Computed values

crystal & symmetry & theory & remark & enthalpy of mixing ΔH$_{mix}$ from the Pmm2 end members SrCaAg$_6$ and SrCaMg$_6$ [meV/atom] \\
\hline
SrCaMg$_4$Ag$_2$ & Pmm2 & MS1 & doubtful: it includes the strain energy of another functional's geometry & -127.6 \\